We ran DFT (PBEsol) on CaIn2Ge (Fm-3m) and found that its average volume per atom is 24.6 Å³/atom.